| formula | system | theory | remark | result |
|---|---|---|---|---|
| elementary step H2* + O* ⟶ OH* + H* on O-precovered Mo(110) at 10.7 O per nm² | surface cell area 1.12 nm² | rev-vdW-DF2 | the layer has a lower arrangement that the search missed; the layer rearranges into a higher form than its reference, and a lower one may exist | transition-state H–H bond length for the bond being broken 1.07 angstrom; transition-state H–O distance for the bond being formed 1.27 angstrom; absolute value of the transition-state imaginary frequency, frozen slab 1316 cm^-1; Bader charge on the adsorbate in the transition state (net) -0.95 e; ZPE correction to the forward barrier -0.05 eV |
| the reaction H2* → 2 H* on Ru(0001) precovered with 0.6 cymene per nm² | 1.59 nm² cell, cymene: p-cymene | rev-vdW-DF2 | - | transition-state H–H bond length for the bond being broken 1.15 angstrom; absolute value of the transition-state imaginary frequency, frozen slab 711 cm^-1; Bader charge on the adsorbate in the transition state (net) -0.13 e |